Computed values

gas-phase reaction Hf(CH2tBu)Cl3 → HfCl3 + CH2tBu | PBE0-D3(BJ) (remark: not checked against measurements) | bond dissociation energy at 298 K (as an enthalpy): 301.7 kJ mol⁻¹ | reaction entropy at 298 K and 1 bar: 187 J/(mol K)
V_O with added N near the a-Al2O3/a-InGaZnO4 interface, 2.0 Å deep in a-Al2O3, measured from interface 2 | r2SCAN (remark: one site in one model; one charge is only metastable; the glass itself may hold the carrier; the same calculation in HSE06 missed its lab check) | E(0/-1) − E_V, with E_V of amorphous InGaZnO4: 1.84 eV
decomposition of adsorbed cyclo[CH(SiI3)CHCHCHCH] to adsorbed cyclo[CH(SiI2)CHCHCHCH] and adsorbed I on Si-terminated PtSi(011) (cell axes b < a < c) | rev-vdW-DF2 | stretched I-Si bond length in the TS geometry (bond breaking): 2.96 Å | absolute value of the transition-state imaginary frequency, frozen slab: 41 cm^-1 | net charge on the adsorbate at the saddle point (Bader partitioning): -1.34 e | ZPE difference between transition state and initial state: -0.04 eV
dissociation of adsorbed CH3CNHCH2 into adsorbed CH3CNCH2 and H on the Ni/Si-terminated NiSi(111) surface | rev-vdW-DF2 (remark: this method missed its lab check) | transition-state energy relative to the adsorbed reactant: 1.01 eV
decomposition of surface-bound NH3 to surface-bound NH2 and H on Mo(110) with 10.7 coadsorbed O atoms per nm², in-plane cell area 1.12 nm² | r2SCAN+rVV10//rev-vdW-DF2 (remark: the same calculation in rev-vdW-DF2 missed its lab check on clean surfaces' barriers; the layer has a lower arrangement that the search missed; the barrier may be too high, as the path starts above the reactants' lowest state; any barrier to entering the layer is left out) | transition-state energy referenced to the vapor-phase reactant: -0.25 eV
amorphous In-Ga-Zn oxide (In:Ga:Zn = 5:1:6), O atom (bonded to 1 In and 3 Zn; 3.36 Å from the defect) at an O vacancy (charge 0; the missing O was bonded to 2 In, 1 Ga and 1 Zn; nearest metals Ga at 1.6 Å, In at 1.8 Å, Zn at 2.3 Å, In at 2.7 Å and In at 3.5 Å) | LAK on r2SCAN geometries (remark: such values missed their lab check; a learned potential made the glass) | ¹⁷O NMR quadrupolar coupling parameter C_Q: 3.16 MHz
Sn at the fcc Au Σ9 (221)[1-10] symmetric tilt GB, 1 solute atom per 0.77 nm² | RPBE (remark: the same calculation in r2SCAN missed its lab check) | E_seg at the most favorable segregation site, relative to a substitutional site in bulk Au (negative if bound): -0.25 eV
H-terminated Si(001)-(2×1), reaction AsH3(g) + H* → AsH2* + H2(g) (exchange with a surface group; the two bonds swap partners) at a surface Ge atom next to Si, A = 2.36 nm² per surface cell | rev-vdW-DF2//r2SCAN+rVV10 (remark: not checked against measurements) | ΔE‡ (from the adsorbed state): 1.66 eV | energy of the transition state above the separated reactants: 1.48 eV | reverse activation barrier measured from the adsorbed final state: 2.06 eV | energetic span δE, max(E_j − E_i) with state j after state i, desorption included: 1.66 eV